According to binary-encounter-Bethe (BEB) theory on G0W0 levels//ωB97X-D3(BJ), gaseous TaH2 (name: tantalum dihydride) (remark: not checked against measurements; a ground state's spin is unsure) has a peak total electron-impact ionization cross section of 7.98 Å² and an electron energy at the peak of the ionization cross section of 54 eV.
According to binary-encounter-Bethe (BEB) theory on G0W0 levels//ωB97X-D3(BJ), gaseous TaCl5(C2H4) (name: pentachloro(ethylene)tantalum) (remark: not checked against measurements) has a peak total electron-impact ionization cross section of 27.1 Å² and an electron energy at the peak of the ionization cross section of 69 eV.